First-principles data

## C5Ti6 (C2/m)
r2SCAN results
bulk modulus: 215 GPa

## K4P3 (Cmcm)
r2SCAN+rVV10 results
bulk modulus: 21 GPa

## Ru2SiTa (I4/mmm)
r2SCAN results
bulk modulus: 275 GPa

## GaIr3W2 (P4/mmm)
r2SCAN results
bulk modulus: 312 GPa

## BeAl2Se4 (I-4)
r2SCAN results
bulk modulus: 51 GPa

## TaNiPt4 (Cmmm)
r2SCAN results
bulk modulus: 257 GPa

## Ni3Si (P63/mmc)
r2SCAN results
bulk modulus: 240 GPa

## Al2Pd2Ti3 (R-3m)
r2SCAN results
bulk modulus: 131 GPa